{"compound": "Pd5Sn7", "space_group": "I4mm, #107", "system": "ε_[100] = -3%, uniaxial", "method": "PET-OMat-S (machine-learned potential)", "elastic strain energy [meV/atom]": 5.368, "σ (uniaxial, tension positive) [GPa]": -2.659}
{"compound": "HfSiO4", "space_group": "I41md", "method": "HSE06", "calculated band gap [eV]": 5.10, "expt.": "HfSiO4 (amorphous): band gap = 6.0 eV"}
{"compound": "ordered Mg0.2Zn0.8S", "space_group": "I-4, #82", "method": "LDA", "remark": "doubtful: it includes the strain energy of another functional's geometry", "heat of formation [eV/atom]": -1.01}
{"compound": "RuRh4Al5", "space_group": "P4/m, #83", "method": "PBEsol", "remark": "without LO-TO splitting", "highest phonon wavenumber at q = 0 (without LO–TO splitting) [cm^-1]": 386}